Calculated properties

Compound & Space group & Theory & Shortest Nb–X distance (X any atom) [Å] \\
\hline
Nb$_2$O$_5$ & No. 10 & DFT (PBEsol) & 1.898 \\
LiNbO3 & C2/c & DFT (PBEsol) & 1.886 \\